DFT results

CdIn<sub>4</sub>P<sub>4</sub>Se (#160), under +1.2% shear between [1-100] and [11-20]
functional: r²SCAN
calculated band-gap energy: 0.83 eV